| compound | symmetry | case | method | result |
|---|---|---|---|---|
| NiPd3Se6 | No. 146 | neutral Se vacancy (site 1 of 2), 30-atom host supercell, chemical potentials taken from the elemental phases | MACE-MPA-0 (machine-learned potential) | formation energy 1.0 eV |
| Ga3NbZr4 | No. 140 | - | r²SCAN+SOC | density of states within about 0.4 eV of the Fermi level 0.916 states/eV per atom |
| KLi6TaO6 | R-3m | neutral K vacancy, 56-atom cell, from the pure elements | r²SCAN+D3(BJ) | formation energy 3.9 eV |
| Cd3STe3Zn | No. 160 | - | PET-OMat-S (machine-learned potential) | volume 32 Å³/atom |
| Mo10Ta | No. 12 | - | PBEsol | elastic Debye temperature 449.1 K |
| In5N3P2 (11-20) | No. 160 | 5.6 Å thick film | PBEsol | surface energy 0.8 J/m2 |
| GeO16SiSn12 | No. 156 | neutral Li in an interstitial position, 30-atom host supercell, chemical potentials taken from the elemental phases | PBEsol | formation energy -0.8 eV |
| CuRbTe3 (001) | No. 15 | 11.5 Å thick film | PBEsol | surface energy 0.3 J/m2 |